According to GGA-PBEsol, hcp copper in P6_3/mmc has a lowest optical phonon at the zone centre (negative if imaginary) of 111.8 cm⁻¹.

At the r²SCAN level, ThGa2 in P6/mmm (+1.5% isotropic strain within the (0001) plane) (remark: doubtful) shows a mean Fermi velocity of 4.503 10⁵ m/s.

According to LDA, B2NP in P3m1 (-1% isotropic strain within the (11-20) plane) has a volume of 8.4 Å³ per atom.

At the LAK level, PbIrPAs in P3m1 shows a density of states within about 0.2 eV of the Fermi level of 0.381 states/eV per atom and a mean Fermi velocity of 6.899 10⁵ m/s.

At the r²SCAN level, RbK2Mn2F7 in I4/mmm (+1.5% isotropic strain within the (001) plane) (remark: not the ground state; without LO-TO splitting) shows a highest zone-center phonon of 421 cm⁻¹.

According to PET-OMat-S (machine-learned potential), MgCdNi4O8 in I-4m2 (remark: without LO-TO splitting) has a highest zone-center phonon of 663 cm⁻¹.

At the GGA-PBEsol level, WSeO6 in P4/nmm (in the WMoO6 lattice) shows a density of states within about 0.4 eV of the Fermi level of 0.187 states/eV per atom.

According to GW (G₀W₀@PBEsol), ordered Sc0.5Ga0.5N in R-3m has a theoretical band gap of 2.63 eV.

According to WC, Heusler MnCo2Si (at a pressure of 2.5 GPa) has a density of states within about 0.2 eV of the Fermi level of 0.300 states/eV per atom, a mean Fermi velocity of 5.183 10⁵ m/s, a spin polarisation near the Fermi level of 97.82 % and a largest spin moment on one atom of 2.849 μB. As measured, MnCo2Si (L21, Fm-3m) at ambient pressure has an ordered moment of 3.6 μB (for Mn).

According to GGA-PBE, Cd2HgS2Se in P3m1 (at 1 GPa) has a change in volume of -1.928 %.

According to GFN1-xTB (tight binding), ordered Sn0.5Si1.5GeC in Pmm2 (+2% isotropic strain within the (001) plane) (remark: doubtful: it relaxed to a cell whose proportions differ from the given one's by over 8%) has a volume of 16.8 Å³ per atom.

At the GGA-PBE level, Ba2TiPbO6 in Amm2 (+3.6% isotropic strain within the (100) plane) shows a hole mass (harmonic mean over directions) of 1.318 m_e.